Li3YIn2S6 [C2/m] / HSE06+D3 / theoretical E$_{g}$ (direct) 3.00 eV / bandgap calculated with spin–orbit coupling (SOC) 2.88 eV / volumetric mass density 4.08 g/cm^3 / energy above the convex hull of competing phases 17 meV atom⁻¹
Sc2PdSn [Fm-3m] / PBEsol / formation enthalpy -0.76 eV/atom
manganese orthovanadate(100) slab [P4$_{3}$32] / r2SCAN+U (remark: may be polar) / surface energy γ 0.91 J/m^2
Mn$_{5}$Ag$_{6}$PoF$_{36}$ [P1] / r2SCAN+U (remark: the magnetic order is undecided) / maximum magnetic moment on an individual atom 2.50 μB / spontaneous magnetization 0.20 T / energy gain of the FM state over the most stable alternative spin configuration -4 meV per magnetic atom
Ga$_{4}$LiAs$_{3}$Se$_{2}$ [I$\bar{4}$m2] / r2SCAN+rVV10 / formation enthalpy -0.67 eV/atom
SrNb2Se4 [Pbcm] / r²SCAN / average volume per atom 24.1 Å³/atom
wurtzite-stannite CdCu$_{2}$SiSe$_{4}$ / r²SCAN / net magnetization 0.00 μ_B/atom
SnAlPd$_{6}$Si [P$\bar{6}$] / PBEsol / compression modulus 174 GPa
Ag2HgSnS4 [Pmn21], Au on Hg's site / r2SCAN+rVV10, against HSE06's band edges / deepest defect level measured from the nearest band edge 0.50 eV / defect acceptor level above the valence band edge 0.53 eV / classical capture barrier 0.18 eV / acceptor PL peak energy 0.35 eV
K4Mg25 [I-43m] / r²SCAN / G 11 GPa / Young's modulus 29 GPa
Sb$_{3}$Te$_{2}$S$_{2}$ [C2/m], V$_{Sb}$[0] defect, Sb-rich conditions / r2SCAN+rVV10 / formation enthalpy -1.33 eV
Au$_{4}$CuSb$_{4}$P$_{8}$F$_{47}$ [P1] / HSE06+D3 / average volume per atom 15.9 Å³/atom
Ag3AuRu2(SO4)6 [P-1] / r²SCAN / average volume per atom 13.1 Å³/atom
Rh$_{5}$In$_{4}$AgLi$_{2}$F$_{30}$(0001) slab [P$\bar{3}$] / r²SCAN / surface energy γ 0.35 J/m^2
Ca3In4Ga2As6 [C2/m] / HSE06 / theoretical E$_{g}$ (direct) 0.29 eV / bandgap calculated with spin–orbit coupling (SOC) 0.26 eV
Sn$_{2}$Ti$_{6}$O(10$\bar{1}$0) slab [P$\bar{3}$m1] / r²SCAN / surface energy γ 1.50 J/m^2
PaBO$_{4}$ [I4$_{1}$/a] / r²SCAN / volumetric mass density 8.48 g/cm^3 / energy above the convex hull of competing phases 149 meV atom⁻¹ / cohesion energy 7.14 eV/atom
Au$_{5}$Cu$_{2}$Ni [Pbam] / r²SCAN / net magnetization 0.00 μ_B/atom
chalcopyrite GaInSb$_{2}$ / r²SCAN / average volume per atom 31.8 Å³/atom
Cu3Hg3Be3Al2BTe12 [I-4] / HSE06 / theoretical band gap 1.29 eV
Cr$_{3}$AlO$_{6}$ [R$\bar{3}$] / r²SCAN / G 118 GPa / Young's modulus 301 GPa
Be$_{2}$IrLi [Fm$\bar{3}$m] / r2SCAN+rVV10 / volumetric mass density 8.86 g/cm^3 / energy above the convex hull of competing phases 78 meV atom⁻¹ / cohesion energy 4.61 eV/atom / density of states at the Fermi energy 0.23 per eV per atom
Mg$_{14}$GeTe$_{16}$ [Cmm2], Ag$_{i}$ defect / r2SCAN+rVV10 (remark: in a cell of 31 atoms) / volume occupied by a single inserted Ag atom 23.8 Å³
Sr$_{2}$BaO$_{3}$ [Immm] / r²SCAN / compression modulus 86 GPa
PbPtLi [F$\bar{4}$3m] / r2SCAN+rVV10 / compression modulus 76 GPa
AgCu$_{7}$ [Pmmm] / r²SCAN / average volume per atom 12.2 Å³/atom
Mg4InAsTe4 [Cmc21], carriers: holes / HSE06 with spin-orbit coupling where it matters, at 300 K / hole density-of-states effective mass (HSE06) 1.40 m_0
IrMg$_{2}$(103) slab [I4/mmm], sites: 2 / RPA, on RPBE's structures / RPA adsorption energy of CO -1.55 eV
AgY$_{5}$Se$_{8}$ [C2/m] / r²SCAN / G 29 GPa / Young's modulus 73 GPa
Al$_{16}$O$_{23}$ [C2] / r2SCAN+rVV10 / formation enthalpy -3.26 eV/atom
Ca$_{7}$K$_{2}$ [P$\bar{3}$m1] / r2SCAN+rVV10 / maximum magnetic moment on an individual atom 0.08 μB / spontaneous magnetization 0.00 T / unsigned degree of spin polarisation at E$_{F}$ 0.00 % / energy gain of the FM state over the most stable alternative spin configuration -14 meV per magnetic atom
OsCa$_{2}$O$_{6}$ [P4$_{2}$/mnm] / r²SCAN / net magnetization 0.00 μ_B/atom